Calculated properties

1. Na3Ag2Cl5 (Immm): PBEsol lattice constant a 3.933 Å, lattice constant b 5.524 Å, lattice constant c 19.43 Å
2. LiPd2Cu (Fm-3m), Fe substituting for Pd, 1 in 16: PBE lattice constant a 6.000 Å, mean distance from the doped site to its 8 nearest neighbours 2.621 Å, change in volume per atom -0.469 %
3. Nb2CAs MAX phase (#194), V_{Nb}⁰, 32-atom supercell, referenced to the pure elements: r2SCAN defect formation energy 3.22 eV
4. Al6As (#166), Ge_{Al} (next to 5 Al and 1 As), Ge doping level: 8.33%: PBE (remark: doubtful: the average over energy may be far from the value at the Fermi level itself, and can even change the other way) density of states within about 0.4 eV of the Fermi level 0.259 states/eV per atom
5. ordered Mg0.25Cd0.75O (#221): MACE-MPA-0 (machine-learned potential) (remark: doubtful: the cell and its end members may not have kept one structure) energy of mixing from CdO and MgO in the Fm-3m structure 85.46 meV/atom
6. Mg3ZnO4 (R-3m), (11-20) surface, 7.5 Å film: HSE06 ionization potential 5.62 eV
7. ScZr2C3 (#139), (001)-oriented surface, 20.8 Å slab: LDA work function 4.63 eV
8. ordered In0.25Ga0.75Sb (#160), (11-20)-oriented surface, 11.2 Å slab: r2SCAN electron affinity 4.04 eV
9. ordered ZnSe0.5Te0.5 (#31): MACE-MPA-0 (machine-learned potential) (remark: without LO-TO splitting) top optical phonon 192 cm⁻¹
10. TaSiC2 (P3m1), Nb substituting for Ta (site 1 of 4), 1 in 12: MACE-MPA-0 (machine-learned potential) substitution energy 0.06 eV
11. TiO (#189), (10-10)-oriented surface, 15.6 Å slab: MACE-MPA-0 (machine-learned potential) surface energy 1.14 J/m²
12. Hf5NbC6 (C2/m): PET-MAD-S 1.6 (machine-learned potential) bulk modulus 232 GPa
13. Ti3ZrO8 (Pmm2), neutral O vacancy (site 5 of 6), 48-atom cell, from the pure elements: PBEsol defect formation energy 5.62 eV
14. B4N3P (#156), (11-20)-oriented surface, 4.0 Å slab: LDA ionization potential 5.20 eV
15. marcasite FeTe2 (Pnnm), (001) surface, 3.9 Å film: PBEsol (remark: doubtful) work function 4.55 eV
16. LiAlO2 (#92), (001)-oriented surface, 14.1 Å slab: PBEsol electron affinity 2.45 eV
17. Te, (10-11)-oriented slab, approx. thickness 15 Å, Se instead of the outermost Te: PBEsol mean distance to the nearest neighbour 2.750 Å, height between the outermost atoms 15.09 Å, distance from a replaced site to the nearest atom of the rest of the film 2.406 Å
18. HfZr4C2N3 (#8), Zr_{i}⁰, 30-atom supercell, referenced to the pure elements: LDA (remark: doubtful: it includes the strain energy of another functional's geometry) defect formation energy 9.03 eV
19. ordered In0.75Ga0.25Se (#6), 2D sheet, 1 layer thick: PBE+D3(BJ) (remark: doubtful) ionization potential 6.01 eV
20. ordered Ba0.75Sr0.25Pb (#8): PBE energy of formation -0.59 eV per atom
21. In4Ga3AlN8 (Cm), Cd substituting for In (site 2 of 4), 1 in 8: PBEsol lattice constant a 12.31 Å, lattice constant b 3.315 Å, lattice constant c 11.70 Å, mean distance from the doped site to its 4 nearest neighbours 2.208 Å, change in volume per atom -0.003 %
22. C (#166), O_{C} (site 2 of 2), substitution level 1/64: LDA (remark: doubtful: the k-points may have missed a band edge, or a crossing of bands) computed gap between filled and empty levels 0.162 eV
23. B1 ZrN, O_{i}⁰, in the zirconium-rich limit, using a cell of 32 atoms: PBEsol defect formation energy -0.19 eV
24. ordered Sn0.5Ge0.5Se0.5Te0.5 (#160): PET-MAD-S 1.6 (machine-learned potential) (remark: doubtful: it relaxed to a cell whose proportions differ from the given one's by over 8%) energy of formation -0.22 eV per atom